First-principles data

According to PBEsol ΔSCF on r2SCAN+rVV10 geometries, a surface Hf atom (bonded to 6 O, and to N of the adsorbate; 1.4 Å below the adsorbate-free surface's top heavy atom) beside intact adsorbed Hf(NMe2)4 on amorphous HfO2 with 6.7 OH groups/nm² (adsorbed at a surface density of 0.84 × 10¹⁴ per cm²) (remark: its lab check passed, but had no case like this; one small patch, and a learned potential made the glass; its calibration, in a metal, may not carry over; at best metastable, as a reacted form is lower; a bond of the surface opens; less sure for a transition metal in a compound) has a binding energy Eb of the hafnium 4f7/2 level with respect to the vacuum level of the surface without adsorbates (calibrated to one measured line) of 20.67 eV.